Computed values

O-deficient site (V_O) with 2 H added, close to the a-La2O3/a-SiO2 interface, 0.5 Å deep in a-La2O3, measured from interface 1 | TASK (remark: one site in one model; a metastable level in HSE06; the passivant doesn't stay bonded at the defect; includes a wider rearrangement of the stack; an unsure charge correction; the same calculation in HSE06 missed its lab check) | +4/+3 trap level above the valence band edge of amorphous La2O3 4.46 eV